[r2SCAN+U+rVV10] cubic Na₄Fe₃Ge₃O₁₂Cl (space group #218): ΔHf = -1.86 eV atom⁻¹
[r2SCAN+rVV10] rhombohedral Li₂Hf₃Te₇ (space group #146): ΔHf = -0.99 eV atom⁻¹
[DFT-r2SCAN] monoclinic ZrTe₂O₈ (space group #15): ΔHf = -1.69 eV atom⁻¹
[DFT-r2SCAN] monoclinic Ti₆O₁₁ (space group #12): ΔHf = -3.21 eV atom⁻¹; vs expt.: Ti6O11 (P-1): formation enthalpy -5248.1 kJ/mol (298 K)